With transition-state theory on optB88-vdW//r2SCAN+rVV10, we obtain for the reaction [C4H9S]* + Si(OH)(OtBu)3 → OH* + [C4H9S]Si(OtBu)3 (Si(OH)(OtBu)3 = tris(tert-butoxy)(hydroxy)silane) at a full inhibitor layer of butanethiol (bound by BuSH → C4H9S* + ½ H2; 6.1 per nm²) on bare tungsten(110) (1.48 nm² slab cell, gas phase at 10 Pa) (remark: not checked against measurements; a surface atom is drawn up, over an unknown barrier; an inhibitor lifts off the surface, over an unknown barrier; from a constrained structure, not a true saddle; the final products' energy is unknown; with estimated vibrations) a log10 of the site-normalised net rate (s⁻¹) at 150 °C, parallel reactions not considered of -134.3, a log10 of the site-normalised net rate (s⁻¹) at 250 °C, parallel reactions not considered of -109.5 and a log10 of the site-normalised net rate (s⁻¹) at 350 °C, parallel reactions not considered of -92.6.
Calculations on the reaction Ru(EtCp)2 → Ru(EtCp)* + EtCp* (Ru(EtCp)2 = bis(ethylcyclopentadienyl)ruthenium) at a full inhibitor layer of butyltrihydroxysilane (bound by Si(nBu)(OH)3 → SiC4H11O3* + ½ H2; 5.4 per nm²), less one molecule per cell, on bare copper(111) (1.48 nm² slab cell, gas phase at 10 Pa) with transition-state theory on r2SCAN+rVV10 (remark: not checked against measurements; a surface atom is drawn up, over an unknown barrier; from a constrained structure, not a true saddle; the final products' energy is unknown; the inhibitors move aside, over an unknown barrier; the reference layer relaxed to a lower form; with estimated vibrations) yield a log10 of the site-normalised net rate (s⁻¹) at 150 °C, parallel reactions not considered of -43.0, a log10 of the site-normalised net rate (s⁻¹) at 250 °C, parallel reactions not considered of -34.9 and a log10 of the site-normalised net rate (s⁻¹) at 350 °C, parallel reactions not considered of -29.4.
Calculations on the reaction Ru(tmm)(CO)3 → Ru(tmm)(CO)2* + CO (Ru(tmm)(CO)3 = tricarbonyl(trimethylenemethane)ruthenium) at a full inhibitor layer of aniline (bound by aniline → aniline*; 3.3 per nm²) on amorphous HfO₂ with 6.7 × 10¹⁴ F atoms/cm² (1.19 nm² slab cell, gas phase at 10 Pa) with transition-state theory on ωB97M-V//r2SCAN+rVV10 (remark: not checked against measurements; from a constrained structure, not a true saddle; one patch of a glass that a learned potential made; the slab has a lower form; with estimated vibrations) yield a log10 of the site-normalised net rate (s⁻¹) at 150 °C, parallel reactions not considered of -21.3, a log10 of the site-normalised net rate (s⁻¹) at 250 °C, parallel reactions not considered of -17.4 and a log10 of the site-normalised net rate (s⁻¹) at 350 °C, parallel reactions not considered of -14.7.
With transition-state theory on ωB97M-V//r2SCAN+rVV10, we obtain for the reaction O-[C3H9Si]* + Ni(dmap)2 → O-Ni(dmap)* + [C3H9Si]dmap (Ni(dmap)2 = bis(1-dimethylamino-2-propoxo)nickel) at a full inhibitor layer of (dimethylamino)trimethylsilane (bound by SiMe3(NMe2) + H* → SiC3H9* + C2H7N; 2.8 per nm²) on a-SiO₂ (4.1 OH/nm²) (1.45 nm² slab cell, gas phase at 10 Pa) (remark: not checked against measurements; a higher saddle may lie on the way; crowded by its periodic images; one patch of a glass that a learned potential made; the slab has a lower form; with estimated vibrations) a log10 of the site-normalised net rate (s⁻¹) at 150 °C, parallel reactions not considered of -24.4, a log10 of the site-normalised net rate (s⁻¹) at 250 °C, parallel reactions not considered of -20.7 and a log10 of the site-normalised net rate (s⁻¹) at 350 °C, parallel reactions not considered of -18.3.
With transition-state theory on rev-vdW-DF2//r2SCAN+rVV10, we obtain for the reaction [C5H6O2]H* + Ru(EtCp)(dmpd) → [C5H6O2]Ru(EtCp)* + Hdmpd (Ru(EtCp)(dmpd) = (2,4-dimethylpentadienyl)(ethylcyclopentadienyl)ruthenium) at a full inhibitor layer of acetylacetone (enol) (bound by Hacac → C5H7O2* + ½ H2; 2.5 per nm²), less one molecule per cell, on bare Ru(0001) (1.57 nm² cell, gas at 10 Pa) (remark: not checked against measurements; with estimated vibrations) a log10 of the site-normalised net rate (s⁻¹) at 150 °C, parallel reactions not considered of -16.6, a log10 of the site-normalised net rate (s⁻¹) at 250 °C, parallel reactions not considered of -13.3 and a log10 of the site-normalised net rate (s⁻¹) at 350 °C, parallel reactions not considered of -11.2.
With transition-state theory on r2SCAN+rVV10, we obtain for the reaction O-H* + MoO2Cl2 → O-MoO2Cl* + HCl at a full inhibitor layer of bis(dimethylamino)dimethylsilane (bound by SiMe2(NMe2)2 + H* → SiC4H12N* + C2H7N; 2.0 per nm²), less one molecule per cell, on a-MoO₃ surface (4.1 OH nm⁻²) representing the native oxide of molybdenum (1.46 nm² slab cell, gas phase at 10 Pa) (remark: not checked against measurements; one patch of a glass that a learned potential made; with estimated vibrations) a log10 of the site-normalised net rate (s⁻¹) at 250 °C, parallel reactions not considered of 2.4, a log10 of the site-normalised net rate (s⁻¹) at 400 °C, parallel reactions not considered of 1.7 and a log10 of the site-normalised net rate (s⁻¹) at 550 °C, parallel reactions not considered of 1.3.
Calculations on the reaction [C4H10Si]H* + MoCl5 → [C4H10Si]MoCl4* + HCl at a full inhibitor layer of butylsilane (bound by SiH3(nBu) → SiC4H11* + ½ H2; 5.6 per nm²), less one molecule per cell, on pristine (100) surface of TiN (1.78 nm² slab cell, gas phase at 10 Pa) with transition-state theory on r2SCAN+rVV10 (remark: not checked against measurements; a lower path may exist; from a constrained structure, not a true saddle; other bonds change too; the adsorbed precursor is ionized, so this holds only at about one per cell; the true top may be higher; with estimated vibrations) yield a log10 of the site-normalised net rate (s⁻¹) at 250 °C, parallel reactions not considered of -21.7, a log10 of the site-normalised net rate (s⁻¹) at 400 °C, parallel reactions not considered of -17.4 and a log10 of the site-normalised net rate (s⁻¹) at 550 °C, parallel reactions not considered of -14.6.